First-principles data

β-Si3N4(0001) with 6.0 NH2 and 6.0 NH per nm², band of the torsion of NH2 bonded to Hf (2 modes per cell) at the reacting site after the step N-H* + N-Hf(NH2)3* → (N)2Hf(NH2)2* + NH3 (earlier: HfCl4 binds at N-H and loses Cl as HCl, then NH3 replaces the grafted group's Cl with NH2, releasing HCl (three times)), 1.5 nm² cell by r²SCAN+rVV10 (remark: not checked against measurements; the product may have lower forms; less sure, as it couples to atoms that were held) -> infrared band strength per cell for out-of-plane polarisation 1.3 km/mol
(101) surface of α-cristobalite SiO2 with 4.9 Q³ silanols/nm², band of the rock of CH3 bonded to N (the highest in wavenumber of 3 such; 3 modes per cell) at the reacting site after the step O-SiMe3* + Sn(NMe2)4 → O-Sn(NMe2)3* + SiMe3(NMe2) (earlier: SiMe3(NMe2) binds at O-H and loses NMe2 as HNMe2), simulation cell of 1.6 nm² by r²SCAN+rVV10 (remark: not checked against measurements; the product may have lower forms) -> infrared band strength per cell for out-of-plane polarisation 5.6 km/mol
H-terminated Si(110) (apart from the reaction site), band of the Si-Si stretch of SiH3 bonded to Si (mixed with the motion of the slab's own bonds; one mode per cell) at the reacting site after the step SiH3CH3(g) → SiH3* + CH3* (at two bonded surface atoms (bare Si and bare Si)), simulation cell of 1.3 nm² by PBEsol (remark: not checked against measurements; the product may have lower forms; less sure, as it couples to atoms that were held; rough, from few k-points) -> in-plane IR intensity per cell (x + y) 19 km/mol
Ru(0001) (clean), band of the rock of CH3 bonded to three Ru (4 modes per cell) at the reacting site before the step AlMe2* → AlMe* + Me* (earlier: AlMe3 monomer dissociates at its bond to Me), simulation cell of 1.0 nm² by PBEsol (remark: not checked against measurements; one Me had left the Al atom beforehand, which the equation doesn't show; other bonds also changed, which the equation doesn't show) -> infrared band strength per cell for out-of-plane polarisation 0.1 km/mol
a-InGaZnO4 surface at a coverage of 6.9 OH/nm², band of the antisymmetric C-H stretch of CH3 bonded to Al (2 modes per cell) at the reacting site after the step O-H* + O-AlMe2* → (O)2AlMe* + CH4 (earlier: AlMe3 monomer binds at O-H and loses Me as CH4), simulation cell of 1.2 nm² by PBEsol (remark: not checked against measurements; one small patch, and a learned potential made the glass; another conformer than in r2SCAN+rVV10; the product may have lower forms) -> infrared band strength per cell for out-of-plane polarisation 1.0 km/mol
hydroxylated m-HfO2(-111) with 2.3 terminal and 2.3 bridging OH groups per nm², band of the bend of OH bonded to two Hf (the higher in wavenumber of 2 such; one mode per cell) at the reacting site before the step O-H* + AlMe3 → O-AlMe2* + CH4, simulation cell of 1.3 nm² by PBEsol (remark: not checked against measurements) -> infrared band strength per cell for out-of-plane polarisation 0.0 km/mol
hydroxylated alpha-Al2O3 (0001) carrying 15.3 × 10¹⁴ bridging OH/cm², band of the antisymmetric Al-O stretch of OH bonded to three Al (mixed with the skeletal bend at Al bonded to six O; one mode per cell) at the reacting site after the step O-SiMe3* + AlMe3 → O-AlMe2* + SiMe4 (earlier: SiMe3(NMe2) binds at O-H and loses NMe2 as HNMe2), simulation cell of 1.4 nm² by PBEsol (remark: not checked against measurements; the product may have lower forms; less sure, as it couples to atoms that were held; rough, from few k-points) -> in-plane IR intensity per cell (x + y) 240 km/mol
clean Ge(001)-2×1, band of the Ge-H stretch of GeH bonded to three Ge (one mode per cell) at the reacting site after the step GeH4(g) → GeH3* + H* (at the two atoms of one dimer (bare Ge and bare Ge)), 2.6 nm² cell by PBEsol (remark: not checked against measurements; the product may have lower forms; rough, from few k-points) -> in-plane IR intensity per cell (x + y) 15 km/mol
bare GaN(10-10), band of the symmetric C-H stretch of CH3 bonded to Si (the lower in wavenumber of 2 such; one mode per cell) at the reacting site after the step SiMe3(NMe2) → SiMe3* + NMe2*, simulation cell of 1.0 nm² by rev-vdW-DF2 (remark: not checked against measurements; the product may have lower forms) -> infrared band strength per cell for out-of-plane polarisation 8.9 km/mol
bare Rh(111), band of the C-H stretch of CH3 bonded to N (the lower in wavenumber of 2 such; 2 modes per cell) at the reacting site before the step NMe2* + H* → HNMe2 (earlier: HNMe2 dissociates at a bond to H), 1.0 nm² cell by PBEsol (remark: not checked against measurements) -> infrared band strength per cell for out-of-plane polarisation 5.0 km/mol
bare Al(111), band of the symmetric Si-C stretch of CH3 bonded to Si (one mode per cell) at the reacting site before the step SiMe3* → SiMe2* + Me* (earlier: SiMe3(NMe2) dissociates at its bond to NMe2), 1.1 nm² cell by r²SCAN+rVV10 (remark: not checked against measurements) -> infrared band strength per cell for out-of-plane polarisation 7.1 km/mol